Calculated properties

As4 Hf2 Pd4 Zr1 (No. 6) by DFT (r2SCAN) -> As 4s orbital occupancy per atom 1.5, centre of gravity of the occupied As 4s states with respect to the Fermi energy -12.07 eV, As 4p orbital occupancy per atom 3.7, centre of gravity of the occupied As 4p states with respect to the Fermi energy -4.16 eV
Pb2UO5 (C2/c) by DFT (r2SCAN) -> U 5f orbital occupancy per atom 2.4, mean energy of the filled uranium 5f states measured from the valence band edge -2.02 eV, O 2p orbital occupancy per atom 4.7, mean energy of the filled oxygen 2p states measured from the valence band edge -2.33 eV